Calculated properties

Ca6N3Br2Cl in P-3m1 was studied in r2SCAN, where its electric field gradient Vzz at Br equals 10.3 ×10²¹ V/m², its ηQ(Br) equals 0.00, its Br quadrupolar coupling constant CQ (absolute value) equals 76.7 MHz, its Br NQR frequency ν_NQR (highest line) equals 38.4 MHz, its electric field gradient Vzz at Cl equals 2.30 ×10²¹ V/m² and its ηQ(Cl) equals 0.00.
Zr2Ni6Zn in C2/m was studied in r2SCAN, where its electric field gradient Vzz at Zr equals 4.23 ×10²¹ V/m², its ηQ(Zr) equals 0.43, its Zr quadrupolar coupling constant CQ (absolute value) equals 18.0 MHz, its Zr NQR frequency ν_NQR (highest line) equals 5.23 MHz, its electric field gradient Vzz at Zn equals -4.16 ×10²¹ V/m² and its ηQ(Zn) equals 0.68.